First-principles data

| crystal | symmetry | case | method | remark | result |
|---|---|---|---|---|---|
| Pd2ZnIn | Fm-3m | neutral Pd vacancy, 32-atom cell | r2SCAN+SOC | - | electronic density of states near the Fermi level (within about 0.4 eV) 0.312 states/eV per atom |
| Y3ScIr4 | P4/mmm | neutral Ir-on-Sc antisite, 32-atom cell | BEEF-vdW | - | electronic density of states near the Fermi level (within about 0.4 eV) 0.557 states/eV per atom |
| PtIr3Nb4Ca2 | Amm2 | - | DFT (PBEsol) | - | electronic density of states near the Fermi level (within about 0.4 eV) 0.587 states/eV per atom; arithmetic mean of the Voigt and Reuss shear moduli 52.34 GPa; VRH Young's modulus 141.0 GPa; highest zone-center phonon frequency of the computed cell 283.2 cm⁻¹; ν_VRH 0.346; polycrystalline P-wave velocity 4.728 km s⁻¹ |
| HfCo2Si2 | I4/mmm | - | LDA (VWN) | - | electronic density of states near the Fermi level (within about 0.4 eV) 0.565 states/eV per atom |
| Mo2W4Ta3 | P-3m1 | - | HISS | - | electronic density of states near the Fermi level (within about 0.4 eV) 0.427 states/eV per atom |
| Al2Ru5Ta2Ti | P4/mmm | - | WC | - | electronic density of states near the Fermi level (within about 0.4 eV) 0.429 states/eV per atom |
| Sr2MgPd4Sb3 | P-4m2 | - | r2SCAN+SOC | - | electronic density of states near the Fermi level (within about 0.4 eV) 0.409 states/eV per atom |
| Al5Ni2CoRu2 | P4/mmm | substitutional Ir impurity at the Ru site (Ir(Ru)), 1 in 8 | DFT (r2SCAN) | - | electronic density of states near the Fermi level (within about 0.4 eV) 0.390 states/eV per atom; spin polarisation in the vicinity of the Fermi level 8.00 %; net spin magnetic moment per cell 2.07 Bohr magnetons; largest local spin magnetic moment μ_spin 0.730 Bohr magnetons |
| W3NbS3Se5 | Pm | neutral S vacancy (V(S)) (site 2 of 3), 24-atom cell | HSE12s | doubtful: the k-mesh, or the interpolation on it, may be too coarse | electronic density of states near the Fermi level (within about 0.4 eV) 0.222 states/eV per atom |
| Ni2B | I4/mcm | substitutional Ag impurity at the Ni site (Ag(Ni)), 1 in 16 | DFT-LDA | - | electronic density of states near the Fermi level (within about 0.4 eV) 0.610 states/eV per atom |
| ZnCu5O8 | F-43m | neutral O vacancy (V(O)) (next to 4 Cu), 28-atom cell | DFT (r2SCAN) | - | electronic density of states near the Fermi level (within about 0.4 eV) 0.428 states/eV per atom; spin polarisation in the vicinity of the Fermi level -20.12 %; net spin magnetic moment per cell 9.985 Bohr magnetons; largest local spin magnetic moment μ_spin 0.968 Bohr magnetons |
| Nb2BaNaO6 | P4/mmm | substitutional Sr impurity at the Ba site (Sr(Ba)), 25% Sr | optB88-vdW | - | electronic density of states near the Fermi level (within about 0.4 eV) 0.183 states/eV per atom |
| WSiC2 | R3m | substitutional Sb impurity at the W site (Sb(W)) (site 2 of 4), 25% Sb | BEEF-vdW | - | electronic density of states near the Fermi level (within about 0.4 eV) 0.359 states/eV per atom |
| V6RhPt | Pm-3 | Fe substituting for Rh, 1 in 4 | DFT (r2SCAN) | - | electronic density of states near the Fermi level (within about 0.4 eV) 1.006 states/eV per atom |
| TiTaW2 | P-3m1 | neutral W vacancy (next to 4 Ta, 3 Ti and 1 W), 36-atom cell | DFT (PBEsol) | - | electronic density of states near the Fermi level (within about 0.4 eV) 1.048 states/eV per atom |
| BiAg3Au4 | Pmma | - | r2SCAN+SOC | doubtful | electronic density of states near the Fermi level (within about 0.4 eV) 0.281 states/eV per atom |
| LaAlGe | P63/mmc | In substituting for Al, 1 in 12 | DFT (r2SCAN) | - | electronic density of states near the Fermi level (within about 0.4 eV) 0.382 states/eV per atom |
| MoReSn2S8 | P-6m2 | - | r2SCAN-L | - | electronic density of states near the Fermi level (within about 0.4 eV) 0.241 states/eV per atom |
| Ba2Hg | I4/mmm | - | DFT-LDA | - | electronic density of states near the Fermi level (within about 0.4 eV) 0.976 states/eV per atom |
| YGe | C2/c | - | DFT-LDA | - | electronic density of states near the Fermi level (within about 0.4 eV) 0.616 states/eV per atom |
| Ni3PtCo3Fe | R-3m | - | DFT (r2SCAN) | - | electronic density of states near the Fermi level (within about 0.4 eV) 0.850 states/eV per atom; spin polarisation in the vicinity of the Fermi level -68.95 %; largest local spin magnetic moment μ_spin 3.071 Bohr magnetons |
| Ga8PtY2 | P4/mmm | - | hybrid DFT (HSE06) | - | electronic density of states near the Fermi level (within about 0.4 eV) 0.304 states/eV per atom |
| Y6Ge2SnSe3 | P-1 | P substituting for Ge, 1 in 6 | DFT-LDA | - | electronic density of states near the Fermi level (within about 0.4 eV) 0.248 states/eV per atom |
| Ni5FeMnCr | Immm | - | DFT-LDA | doubtful | electronic density of states near the Fermi level (within about 0.4 eV) 1.066 states/eV per atom; spin polarisation in the vicinity of the Fermi level -18.80 %; largest local spin magnetic moment μ_spin 2.637 Bohr magnetons |